Simulation summary

TaIrAgAl [F-43m] by GGA-PBEsol -> E_f -0.3 eV/atom